Calculated properties

pentatungsten trisilicide (W₅Si₃) (I4/mcm), structure optimized with r2SCAN by r²SCAN with spin–orbit coupling => ρ₀λ product along a (constant mean free path approximation) 15.9 ×10⁻¹⁶ Ω m², product of bulk resistivity and electron mean free path for current along c, with constant mean free path 19.3 ×10⁻¹⁶ Ω m², ρ·λ (constant-MFP model, with ρ taken as 3/Tr σ) 16.9 ×10⁻¹⁶ Ω m²
YCoIn₅ (P4/mmm), structure optimized with r2SCAN by r²SCAN with spin–orbit coupling => ρ₀λ product along a (constant mean free path approximation) 16.8 ×10⁻¹⁶ Ω m², product of bulk resistivity and electron mean free path for current along c, with constant mean free path 29.1 ×10⁻¹⁶ Ω m², ρ·λ (constant-MFP model, with ρ taken as 3/Tr σ) 19.5 ×10⁻¹⁶ Ω m²